{"formula": "ZnSbO2Cl", "sg": "P2_1/m", "case": "bands: hse06, direction: fastest, kelvin: 300, field: 100, length: 50", "xc": "ensemble Monte Carlo (on r2SCAN's valleys corrected by HSE06)", "electron peak velocity v_peak [10⁷ cm/s]": 1.07, "applied field needed to bring electrons to 90% of their highest drift velocity [kV/cm]": 390, "field Ep at the maximum of the electron velocity-field characteristic [kV/cm]": 570, "relative decrease in electron velocity between the peak-velocity field and twice that field [%]": 28, "electron drift velocity under an applied field of 100 kV/cm [10⁷ cm/s]": 0.39, "average energy per electron in an electric field of 100 kV/cm [eV]": 0.045}